When InGa5P5Sb (#156) is calculated with HISS, the computed Eg is 0.8 eV.
When TaHf2Mo3Al2 (#5) (cell parameters taken from TaNb2Mo3Al2) is calculated with DFT-r2SCAN, the computed Eg is 0.0 eV.
We ran TASK on Ba2LaTaO6 (#148) (ε_biax = -1.2% in the (10-10) plane) and found that its computed Eg is 4.9 eV.
We ran DFT-PBEsol on RbNaS (#129) (cell parameters taken from CsNaS) and found that its computed Eg is 2.1 eV.